Simulation summary

Crystal	Symmetry	Method	Formation energy from the elements [eV per atom]	lab value
RhRuV₆	Cmmm	r²SCAN	-0.32	-
Y₂LaSr₃Te₆	C2/m	r2SCAN+rVV10	-1.81	-
Cu₃Ba₂O₆	P2/m	r²SCAN	-1.61	-
copper hydrogen selenite	P2₁/c	r2SCAN+U	-0.94	-
La4Co2Sn	Cc	r²SCAN	-0.22	-
ZrV6Sn6	P6/mmm	r²SCAN	-0.24	-
In2SeS2	I41md	r2SCAN+rVV10	-0.67	-
K2Ni2Mo3O12	P21/c	r2SCAN+U	-1.93	-
Sr₈Sb₅Te	I4̄	r2SCAN+rVV10	-1.37	-
magnesium sulphide	Pm3̄n	r2SCAN+rVV10	-1.53	MgS (Fm-3m): formation enthalpy -351.6 kJ/mol (298 K)
IrRhCoV	Pmmm	r²SCAN	-0.34	-
InPtLa₄	F4̄3m	r²SCAN	-0.70	-
ZrSc₂CaO₆	R3	r²SCAN	-3.69	-
HfTa5C4	C2/m	r²SCAN	-0.68	-
K₄PoO₄	P1̄	r²SCAN	-1.42	-
ZnEuBaTe₃	Cmcm	r2SCAN+rVV10	-1.51	-